Simulation summary

formula; symmetry; system; functional; remark; result
gas-phase dissociative ionization e⁻ + Pt(CO)2(PMe3) → Pt(CO)2⁺ + PMe3 + 2 e⁻; -; -; B2GP-PLYP-D3(BJ)//ωB97X-D3(BJ); not checked against measurements; thermochemical threshold energy at 0 K 10.73 eV
cubic Al; Fm-3m; solute Os atoms; DFT-r2SCAN; this method missed its lab check on differences between solutes; equilibrium activation energy of diffusion by vacancies, from its most stable site 3.14 eV
MgZnSe2; P-4m2; Rh on Mg's site, an ordered alloy; DFT-HSE06; "less sure for a partly filled d or f shell; a charge may not be stable; the host's gap may be too narrow"; "transition level above valence band (+2/+1) 0.10 eV; transition level below conduction band (+2/+1) 2.85 eV"
the gas-phase reaction Ti(NMe2)(OMe)3 → Ti(OMe)3 + NMe2; -; -; a collision-limit estimate on ωB97M(2)//PBE0-D3(BJ); not checked against measurements; "log10 of an upper bound on the high-pressure rate constant in s⁻¹ (200 °C) -12.7; log10 of an upper bound on the high-pressure rate constant in s⁻¹ (300 °C) -6.9; log10 of an upper bound on the high-pressure rate constant in s⁻¹ (400 °C) -2.9"
cubic CoAl; Pm-3m; under uniaxial strain perpendicular to (110), in-plane lattice parameters fixed; DFT-PBEsol; past the first instability in r2SCAN; true tensile stress (at 33% tensile strain) 35.6 GPa
HfO2; Pca21; F on O's site next to La on Hf's site, charge -1, spin 1/2, on the O site with 3 Hf at a mean 2.10 Å, about C1 symmetry, nucleus: F with 2 Hf at 2.15 to 2.17 Å and 1 La at 2.47 Å, part of the defect, 2.15 Å from the atom with the most spin; PBEsol on HSE06 geometries; "this charge is never the stable one; the electron may be partly the host's own; in a test radical the isotropic part was over 25% off the all-electron value"; "isotropic ¹⁹F hyperfine coupling a -2.24 MHz; axial ¹⁹F hyperfine coupling b (A∥ = a + 2b) 3.44 MHz"
gaseous GePhCl3; -; name: trichloro(phenyl)germane; binary-encounter-Bethe (BEB) theory on G0W0 levels//ωB97X-D3(BJ); not checked against measurements; electron energy at the peak of the ionization cross section 70 eV
cubic RhAl; Pm-3m; germanium diffusing by the vacancy mechanism, substituting for Al, as a complex with a vacant Al site; PBEsol on r²SCAN geometries; not checked against measurements; solute-vacancy binding energy (positive if they attract) 0.38 eV
substrate-free HfO2 film with a thickness of 6 cation layers, cut parallel to the (010) plane of the polar Pca21 crystal; -; polar axis c, 2×1 cell, bare, doped with 1 Al for Hf and 1 interstitial H per 53 Å² cell, dopants in the outermost cation layer at the face with the higher vacuum level before doping; r²SCAN+rVV10; "not checked against measurements; the k-mesh can miss a band edge"; "ionisation energy (face with the higher vacuum level before doping) 7.19 eV; ionisation energy (face with the lower vacuum level before doping) 8.12 eV; electron affinity (face with the higher vacuum level before doping) 2.81 eV; electron affinity (face with the lower vacuum level before doping) 3.73 eV; calculated band gap (counting any surface states) 4.4 eV"
pristine Ti(0001); -; ordered monolayer of the carboxylic acid C11H5F17O2 (R-COOH → RCOO* + ½ H2, R = 1H,1H,2H,2H-perfluorodecyl), 2.69 × 10¹⁴ molecules/cm², 1 per cell; r²SCAN+rVV10 on rev-vdW-DF2 geometries; "this kind of calculation missed its lab check; r2SCAN+rVV10's magnetism here may be an artefact; such changes were mostly too negative; a carboxylate has bent over, and binds through its carbon too; without spin, though the layer may be magnetic"; change in work function on coating -1.09 eV
a-InGaO (In:Ga = 2:1); -; "In atom (bonded to 5 O; 2.98 Å from the defect) at an O vacancy holding two H (charge +2; as one H on metal and a hydroxyl; the missing O was bonded to 1 In and 2 Ga; nearest metals Ga at 2.0 Å, Ga at 2.1 Å, In at 2.4 Å, In at 3.0 Å and Ga at 3.7 Å)"; HSE06 on r²SCAN geometries; "such values missed their lab check, which had only other elements; a learned potential made the glass"; quadrupole coupling C_Q of ¹¹⁵In -272 MHz
polar orthorhombic (Pca21) HfO2 with Tm on 6.25% of the cation sites and compensating vacancies on 1.56% of the O sites; -; zero stress, one Hf30Tm2O63 SQS supercell, coherent switching, oxygen moving across the cation planes, Pbcm pathway; HSE06 on r²SCAN+rVV10 geometries; not checked against measurements; switching barrier 194.9 meV per formula unit
Nb2O5 with an amorphous structure; -; reaction Nb-O + CH3OH → Nb-OCH3 + H-O of one molecule with one Nb-O bond, single 3.39 Å bond picked for low TS energy, attacked Nb 5-fold coordinated by O, leaving O 2-fold coordinated by Nb with its other bonds at 113° and 134° to this one; transition-state theory on r²SCAN+rVV10; "not checked against measurements; a learned potential made the glass; other bonds change too; may be several orders of magnitude too high; the search is unsure in glasses with a metal; rough, as the saddle's unstable mode wasn't resolved; the attacked bond doesn't fully break; counted from a lower form of the glass; no tunnelling or back reaction"; log10 of the rate per bond in s⁻¹ (in equilibrium with the gas at 1 bar, 25 °C) 9.2
beta-Ga2O3; C2/m; Ge on Ga's site next to N on O's site, charge +1, spin 1/2, on the Ga site with 4 O at a mean 1.84 Å and the O site with 3 Ga at a mean 1.87 Å, about C1 symmetry, nucleus: Ga with 5 O at 1.94 to 2.09 Å and 1 N at 2.01 Å, 2.01 Å from the atom with the most spin; PBEsol on HSE06 geometries; the isotropic part lacks core polarization; "isotropic ⁶⁹Ga hyperfine coupling a -73.2 MHz; axial ⁶⁹Ga hyperfine coupling b (A∥ = a + 2b) -0.96 MHz"
borosilicate glass (Si30B8O72 model, Si:B = 15:4); -; reaction Si-O + HCl → Si-Cl + H-O of one molecule with one Si-O bond, at one 1.63 Å bond picked for a low product, with the attacked Si bonded to 4 O, and the leaving O to 1 B and 1 Si at an angle of 137° to the bond, in the product; r²SCAN+rVV10; the glass is a bond-switching model; "Bader charge of the attacked Si 3.20 e; Bader charge of the leaving O -1.45 e; Bader charge of the molecule's Cl -0.75 e; Bader charge of the transferred H 0.64 e"
the reaction AlH2(Cp)* → AlH(Cp)* + H* on Al/Cu-terminated θ-CuAl2(101); -; -; RPBE//rev-vdW-DF2; this method puts whole depositions too far uphill; reaction energy (each species adsorbed separately) -0.58 eV
pristine Co(0001); -; ordered monolayer of the alcohol C10H5F17O (R-OH → RO* + ½ H2, R = 1H,1H,2H,2H-perfluorodecyl), 3.17 × 10¹⁴ molecules/cm², 1 per cell; BEEF-vdW on rev-vdW-DF2 geometries; "not checked against measurements; uncertain by about 0.2 μB"; change in the ferromagnetic slab's spin moment on coating 0.1 μB per molecule
amorphous In-Ga-Zn oxide (In:Ga:Zn = 2:3:1); -; "O atom (bonded to 3 Ga; to 1 In and 2 Ga without the defect; 3.62 Å from the defect) at interstitial H (charge +1; as a hydroxyl; nearest metals Ga at 2.3 Å, Ga at 2.5 Å, Ga at 2.5 Å, Ga at 2.9 Å and Zn at 3.0 Å)"; LAK on r²SCAN geometries; "such values missed their lab check; a learned potential made the glass; includes a lasting rearrangement of the glass"; quadrupole coupling C_Q of ¹⁷O 4.59 MHz
bixbyite In2O3; Ia-3; boron incorporated on the oxygen sublattice (BO), 1E20 defects/cm3 of charge +5, B shifted off its lattice site (interstitial-like, adjacent vacancy), phonon scattering by carriers not included; r²SCAN + T-matrix and Boltzmann transport; this method missed its lab check on dopants that give free carriers; lattice thermal conductivity at 300 K (with only the defect's mass change) 13.4 W/(m K)
cubic TaC; Fm-3m; iron diffusing by the vacancy mechanism, substituting for Ta, as a complex with a vacant Ta site; DFT-r2SCAN; this method missed its lab check; activation energy of diffusion at a fixed vacancy concentration 4.48 eV
cubic Al2La; Fd-3m; La randomly substituted for Al, 5.9 defects per 100 lattice sites, i.e. 9% of the Al sublattice, static lattice, directionally averaged; PBEsol + Kubo-Greenwood; from only two cells; "residual resistivity 130 μΩ cm; residual resistivity per defect concentration 22 μΩ cm per % of sites"
bare Si0.5Ge0.5(100), with buckled dimers (p(2×2)); -; O atom (bonded to O, and to Ge of the surface) of intact adsorbed O3, coverage 0.82 per nm²; r²SCAN ΔSCF on r²SCAN+rVV10 geometries; "not checked against measurements; one random arrangement of the alloy; at best metastable, as a reacted form is lower; less sure, as electrons probably drifted into a level that the hole pulls down"; "core-level O 1s binding-energy shift (relative to O bonded to O in gaseous O3) -5.04 eV; final-state (screening) part of the O 1s shift (relative to O bonded to O in gaseous O3) -3.60 eV"
InGaZnO4 with an amorphous structure; -; one N2 molecule, single-cell bottleneck, center-to-nearest-atom distance 1.98 Å in the pristine glass, closest approach 1.60 Å between N and O, evaluated at the transition state; r²SCAN+rVV10; "a learned potential made the glass; bonds of the glass change; the gas reacts beyond the saddle; the gas is partly an ion, which semilocal DFT favours; a lower path may be missing"; "Bader charge of the molecule -0.42 e; bond length in the molecule 1.167 Å; largest displacement of an atom of the glass 1.46 Å; strain energy of the glass 2.81 eV; strain energy that stays once the gas is removed 0.16 eV"
threefold-coordinated Si with two O and one Si neighbours and an unpaired dangling bond, near the SiO2/Si(111) interface; -; 1.4 Å into the amorphous SiO2 from interface 1, total charge 0, reaction: Si• + HF → Si-F + H; DFT-HSE06; "one path at one site in one model; the released atom ends up bonded, not free; not checked against measurements"; forward barrier 0.16 eV
the reaction Si2H6* → SiH3SiH2* + H* on Si-terminated TaSi2(10-12) precovered with 7.9 CH3 per nm²; -; 1.53 nm² cell; RPBE//rev-vdW-DF2; "the surface itself rearranges; the layer rearranges into a higher form than its reference, and a lower one may exist; an adsorbed state may be short-lived; the layer has a lower arrangement that the search missed; the barrier may be too low, as DFT didn't follow the whole path"; reverse activation barrier from the separately adsorbed products 1.24 eV
WF6 on MgO(111) after fluorination, bearing 13.1 bridging F per square nanometre; -; 1.09 intact molecules per nm²; r²SCAN+rVV10; -; "deformation energy of the surface 0.00 eV; deformation energy of the adsorbate 0.00 eV; interaction energy of the deformed adsorbate and surface -0.29 eV; nonlocal dispersion term of the adsorption energy -0.20 eV"
N on O's site near the interface of amorphous HfO2 on amorphous InGaZn4O7; -; 2.8 Å into the amorphous HfO2 from interface 2, at a site bonded to 3 Hf + 1 Zn; DFT-HSE06; "one site in one model; a metastable level; includes a wider rearrangement of the stack; not converged with the cell's size; this method missed its lab check; includes rebonding"; mass-weighted displacement ΔQ between the charge states (+4/+3) 22.2 amu^½ Å
wurtzite AlN; P6_3mc; complex of oxygen incorporated on the nitrogen sublattice and silicon incorporated on the aluminum sublattice (ON–SiAl), charge -1, spin 1/2, about Cs symmetry, nucleus: Al with 4 N at 1.88 to 1.90 Å, 3.26 Å from the atom with the most spin, mean of 2 alike; r²SCAN on HSE06 geometries; -; "quadrupole coupling eQVzz/h of ²⁷Al 2.15 MHz; net spin on the atom (in its Voronoi cell) 0.011 electrons"
initially bare GaAs(110), after adsorbing 17.7 F per nm²; -; reaction 1/2 F2(g) → F(surface), 1.35 nm² cell; HSE06//r²SCAN+rVV10; "r2SCAN+rVV10 missed its lab check on metals; a rebuilt layer, which a real surface needn't reach"; "mean reaction energy (from zero up to this coverage) -3.26 eV; mean reaction energy (from 13.3 per nm² up to this coverage) -3.02 eV"
Zr2Al2O7 with an amorphous structure; -; reaction Al-O + HCl → Al-Cl + H-O of one molecule with one Al-O bond, lowest-lying among such bonds considered; r²SCAN+rVV10; "this method missed its lab check on reaction energies; a learned potential made the glass; the search is unsure in glasses with a metal; the attacked bond doesn't fully break"; reaction energy (from the free gas and the empty glass, negative if favourable) -0.12 eV
H in-diffusion at Si/Ti-terminated TiSi(210); -; axes b < c < a, the most weakly bound atom of an adsorbed layer of 10.3 H atoms/nm² (10 per cell), with the others left on the surface, from its most stable site on the surface to that up to 2.15 Å deep; BEEF-vdW on rescaled rev-vdW-DF2 geometries; "not checked against measurements; the saddle leads to a state with another adatom moved"; overall barrier (without zero-point energy) 0.67 eV
pristine W(110); -; C atom (bonded to H and 2 C, and to 2 W of the surface) of intact adsorbed tricarbonyl(1,3-cyclohexadiene)ruthenium, at a coverage of 0.88/nm²; PBEsol ΔSCF on r²SCAN+rVV10 geometries; "its lab check passed, but had no case like this; partly dissociated, with a bond stretched by over 18%"; core-level C 1s binding energy (from the Fermi level, calibrated to one measured line) 284.59 eV